Calculations on the (103) surface plane of RhIrSb (Pnma) with r²SCAN yield a surface energy of 1.27 J/m2.
With r²SCAN, we obtain for the (22-1) surface plane of Ag8Al7MoF32 (P-1) a surface energy of 0.53 J/m2.